Formula, Space group, Theory, Remark, E_form [eV/atom], expt.
hexagonal Zr2Ti3Nb, "P-6m2, #187", LDA, doubtful: it includes the strain energy of another functional's geometry, 0.1, -
orthorhombic W2MoSi6, "C222, #21", PET-OMat-S (machine-learned potential), -, -0.3, -
Na3Bi, Fm-3m, rev-vdW-DF2, doubtful: it includes the strain energy of another functional's geometry, -0.4, "Na3Bi (hexagonal, P63/mmc): formation enthalpy -45.5 kcal/mol, or -0.493 eV/atom (298 K)"
rhombohedral ordered LiTa0.5Nb0.5S3, "R3, #146", PBEsol, -, -1.0, -
rhombohedral Ti2PbBiO6, "R3, #146", rVV10, -, -2.3, -
monoclinic ordered Zr0.5Ti0.5Si, "P21/m, #11", LDA, doubtful: it includes the strain energy of another functional's geometry, -0.9, -
orthorhombic Cs2PbSnBr5Cl, "Amm2, #38", PBE, -, -1.4, -
rhombohedral ordered Cd0.5Zn0.5Te, "R3m, #160", PET-MAD-S 1.6 (machine-learned potential), -, -0.6, -